WPtSi (Pnma, #62), keeping the TiPtSi lattice
functional: PBE
DOS within ~0.4 eV of E_F: 0.583 states/eV per atom